Computed values

Formula & Symmetry & Method & Formation energy [eV/atom] \\
\hline
KLaSn2O6 & Fm-3m & PBEsol & -2.10 \\
InAgO & F$\bar{4}$3m & PBEsol & -0.28 \\